Calculated properties

According to SevenNet-l3i5 (machine-learned potential), Pd₄CoNi₃Ge₄ (I4̄2m) has a V/N of 13.9 Å³/atom.
According to r2SCAN, the TlCdSb (0 1 0) surface (Pnma) (9.9 Å thick) has a VBM depth below vacuum of 4.25 eV.
At the PET-MAD-S 1.6 (machine-learned potential) level, Cd4ZnSeTe4 (Cm) shows a min. optical phonon freq. at Γ (imag. as negative) of 30.67 1/cm.
At the SevenNet-l3i5 (machine-learned potential) level, CdZn₄Te₅ (Cm) shows a bulk modulus B_0 of 42 GPa.
At the HSE06 level, the MgCd₃STe₃ (112̄0) surface (R3m) (6.7 Å thick) shows a calculated electronic band gap of 2.51 eV.
At the r2SCAN level, the TaPt₄ (1 0 1) surface (I4/m) (13.3 Å thick) shows a mean nearest-neighbour distance of 2.696 Å, a height difference between the highest and lowest nuclei in the film of 12.41 Å and a shortest interatomic distance of 2.669 Å.
According to HSE12s, Co₂NiCuAl₄ (Pmm2) has a DOS near E_F (about ±0.4 eV) of 0.180 states/eV per atom.
According to r2SCAN, an Al dopant on a Ga site (Al_Ga) in YCu₃Ga₂ (P6/mmm) (site fraction 1/12) has a substitutional energy of -0.12 eV.
According to PBEsol, the BaCaSn (0 1 0) surface (Pnma) (10.5 Å thick) has a surface formation energy of 0.67 J m⁻².
At the r2SCAN+rVV10 level, ZrTiSn₂Se₈ (P2) shows a calculated electronic band gap of 0.18 eV.
At the PBEsol level, In₄AlPSb₄ (Imm2) shows a DOS near E_F (about ±0.2 eV) of 0.015 states/eV per atom, a G_VRH of 23.71 GPa, a Young's modulus E in the Hill approximation of 61.09 GPa, a Poisson's ratio (Hill) of 0.288, an estimated Vickers hardness (empirical correlation) of 3.581 GPa and an isotropic aggregate V_P of 3.865 km s⁻¹.
According to HSE06, the (11-20) surface of V4GaGeC2 (P-6m2) (5.9 Å film) has a calculated electronic band gap of 0.00 eV.